DFT results

r²SCAN ΔSCF on r²SCAN+rVV10 geometries predicts that a Si atom (bonded to 3 O and C) of intact adsorbed SiMe(OMe)3 on clean Cu(111) (surface concentration Γ = 1.14 nm⁻²) (remark: not checked against measurements; the hole is probably overscreened in this small cell) has a core-level Si 2p3/2 binding-energy shift (relative to Si bonded to 3 O and C in gaseous SiMe(OMe)3, after adding the adsorbate-free surface's work function) of 0.27 eV and a final-state (screening) part of the Si 2p3/2 shift (relative to Si bonded to 3 O and C in gaseous SiMe(OMe)3, after adding the adsorbate-free surface's work function) of -1.68 eV.
DD-r²SCAN gives a complex of a selenium dopant on an arsenic site and an arsenic-site vacancy in zinc-blende GaAs in No. 216 (total magnetic moment 1 μB for q = +1 and 0 μB for q = 0) (remark: one charge is never the lowest (negative U); one vibration describes it poorly; such values missed their lab check) an effective phonon energy (charge +1, along the +1/0 configuration coordinate) of 9 meV, a Huang Rhys factor (charge 0, from the geometry of charge +1) of 34, an effective phonon energy (charge 0, along the +1/0 configuration coordinate) of 10 meV and an emission width at 0 K (electron capture at charge +1) of 0.06 eV.